Computed values

Calculations on the etch step F2(g) → F (near the surface, with no covalent bond to it) + F (on 1 B) (F2 breaking its F-F bond) on monolayer h-BN (simulation box with 1.35 nm² in-plane area) with r²SCAN+rVV10 (remark: not checked against measurements) yield an energy of the same dissociation (from the separated reactants to its lowest product found, which may be bonded otherwise than in the equation) of -1.24 eV.
Calculations on the etch step SF6(g) → 3 F (each on 1 Hf) + SF3 (near the surface, with no covalent bond to it), where the SF3 is held as a cation (SF6 breaking its S-F bond) on clean (1̄11) facet of m-HfO₂ (periodic surface cell, 1.31 nm² in area) with r²SCAN+rVV10 (remark: not checked against measurements) yield an energy of the same dissociation (from the separated reactants to its lowest product found, which may be bonded otherwise than in the equation) of -2.13 eV.